DFT results

| Crystal | Space group | System | Theory | Remark | Result |
|---|---|---|---|---|---|
| NbO₄Ti | I4̄m2, no. 119 | on the lattice of TiVO4 | r²SCAN | - | mean distance to the nearest neighbour 1.912 Å; mean distance from the Nb site to its 6 nearest neighbours 1.950 Å |
| PS₄Sc | P1̄, no. 2 | -2.25% biaxial strain in the (001) plane, other dimensions held | rev-vdW-DF2 | doubtful | hole mass (harmonic mean over directions) 1.188 m_e |
| C2H4N2S2 | P21/c | at 2 GPa | HSE06+D3(BJ) | doubtful | hole mass (harmonic mean over directions) 2.188 m_e |
| Zn₇Zr₆ | R3̄m, no. 166 | - | MACE-MPA-0 (machine-learned potential) | - | volume 17.9 Å³ per atom |
| Ge₂NbSi₄Ta₂ | Fmm2, no. 42 | - | GGA-PBEsol | - | elastic Debye temperature 528.2 K |
| FeCo4Ni2 | R3m | - | MEAM (force field) | doubtful: the cell isn't fully relaxed | volume 11.2 Å³ per atom |
| LaCuSb2O7Cl | P4/mmm | at 3 GPa | GGA-PBEsol | - | net moment 0.09 μB per atom |
| Ag₃Sc₃Se₄Te₂ | C2/m, no. 12 | +3.38% shear strain between [001] and [010] | PET-OMat-S (machine-learned potential) | - | energy relative to the unstrained cell 0.756 meV/atom; shear stress 0.280 GPa |
| AlCuRu₂ | P2/m, no. 10 | - | OFR2 | - | calculated band gap 0.00 eV |
| delta-Ni₂Si | - | - | HSE | - | density of states within about 0.4 eV of the Fermi level 0.263 states/eV per atom |
| CsKTeSe | P3m1 | +2.4% uniaxial strain along [11-20] | GGA-PBEsol | - | hole mass (harmonic mean over directions) 1.416 m_e; energy relative to the unstrained cell 1.057 meV/atom; uniaxial stress, positive in tension 0.357 GPa |
| ordered W₀.₇₅Mo₀.₂₅O₃ | I4mm, no. 107 | -2% biaxial strain in the (110) plane | GW (G₀W₀@r2SCAN) | - | calculated smallest direct gap 1.104 eV |